DFT results

Compound & Space group & System & Theory & Remark & Result \\
\hline
monoclinic BiYO4 & C2/c, no. 15 & (010) face, 5.5 Å thick film & DFT (PBEsol) & - & electron affinity (EA) 5.71 eV \\
Ca2Mg3Zn & R-3m & neutral Mg vacancy, 24-atom cell, from the pure elements & SevenNet-0 (machine-learned potential) & - & E_f 0.63 eV \\
orthorhombic Rh2Zr & Pnma, no. 62 & (100) face, 8.3 Å thick film & DFT (PBEsol) & - & computed electronic band gap 0.00 eV \\
YbRu2Si2 & I4/mmm & (100) surface, 6.2 Å film & r²SCAN+rVV10 & doubtful & near-Fermi-level density of states (DOS, window half-width ≈ 0.2 eV) 0.497 states/eV per atom \\